DFT results

K4TlCl5 (potassium thallium chloride) in I4/m was studied in r²SCAN+rVV10, where its modulus of rigidity (G) equals 10.0 GPa, its elastic modulus equals 26.0 GPa, its Poisson coefficient equals 0.30, its ρ_calc equals 2.91 g/cm^3, its B equals 21.7 GPa and its universal anisotropy index A^U equals 3.3.
SrPtRuO6 (strontium platinum ruthenium oxide) in P312 was studied in DFT-r2SCAN, where its modulus of rigidity (G) equals 36.2 GPa, its elastic modulus equals 97.1 GPa, its Poisson coefficient equals 0.34, its ρ_calc equals 6.36 g/cm^3, its B equals 89.9 GPa and its universal anisotropy index A^U equals 1.0.
Within DFT-r2SCAN, Ca2Pd6Sb (calcium palladium antimonide) in C2/m is found to have a modulus of rigidity (G) of 29.6 GPa, an elastic modulus of 81.4 GPa, a Poisson coefficient of 0.37, a ρ_calc of 8.14 g/cm^3, a B of 107 GPa and a universal anisotropy index A^U of 0.77.
Nb2BAs in P63/mmc was studied in DFT-r2SCAN, where its modulus of rigidity (G) equals 129 GPa, its elastic modulus equals 319 GPa, its Poisson coefficient equals 0.23, its ρ_calc equals 7.57 g/cm^3, its B equals 198 GPa and its universal anisotropy index A^U equals 0.54.
Ba3GaSb (barium gallium antimonide) in C2/m was studied in r²SCAN+rVV10, where its modulus of rigidity (G) equals 10.3 GPa, its elastic modulus equals 26.7 GPa, its Poisson coefficient equals 0.30, its ρ_calc equals 4.91 g/cm^3, its B equals 21.2 GPa and its universal anisotropy index A^U equals 0.97.
CaUO8Se2 in P-1 was studied in DFT-r2SCAN, where its modulus of rigidity (G) equals 22.1 GPa, its elastic modulus equals 55.7 GPa, its Poisson coefficient equals 0.26, its ρ_calc equals 5.08 g/cm^3, its B equals 34.9 GPa and its universal anisotropy index A^U equals 2.5.
the Ag-Zn-Al compound Ag2ZnAl in P4/mmm was studied in DFT-r2SCAN, where its modulus of rigidity (G) equals 31.9 GPa, its elastic modulus equals 87.4 GPa, its Poisson coefficient equals 0.37, its ρ_calc equals 8.13 g/cm^3, its B equals 112 GPa and its universal anisotropy index A^U equals 9.5.
the Ba-Mg-Pt compound Ba2Mg12Pt7 in P-6 was studied in DFT-r2SCAN, where its modulus of rigidity (G) equals 26.9 GPa, its elastic modulus equals 71.5 GPa, its Poisson coefficient equals 0.33, its ρ_calc equals 7.42 g/cm^3, its B equals 70.6 GPa and its universal anisotropy index A^U equals 0.05.
Within r²SCAN+U, TaFe3Ba3Si2O14 in P321 is found to have a modulus of rigidity (G) of 40.0 GPa, an elastic modulus of 105 GPa, a Poisson coefficient of 0.31, a ρ_calc of 5.16 g/cm^3, a B of 92.0 GPa and a universal anisotropy index A^U of 0.31.
the Hf-Mn-In compound Hf4MnIn3 in P4/mmm was studied in DFT-r2SCAN, where its modulus of rigidity (G) equals 58.5 GPa, its elastic modulus equals 148 GPa, its Poisson coefficient equals 0.26, its ρ_calc equals 11.2 g/cm^3, its B equals 103 GPa and its universal anisotropy index A^U equals 0.64.
C26H24N2O6 in P-1 was studied in r²SCAN+rVV10, where its modulus of rigidity (G) equals 4.0 GPa, its elastic modulus equals 10.9 GPa, its Poisson coefficient equals 0.37, its ρ_calc equals 1.47 g/cm^3, its B equals 13.4 GPa and its universal anisotropy index A^U equals 5.5.
the La-Ni-Cu-Zn compound LaNiCu2Zn in Imm2 was studied in DFT-r2SCAN, where its modulus of rigidity (G) equals 23.4 GPa, its elastic modulus equals 64.8 GPa, its Poisson coefficient equals 0.39, its ρ_calc equals 7.66 g/cm^3, its B equals 92.9 GPa and its universal anisotropy index A^U equals 1.5.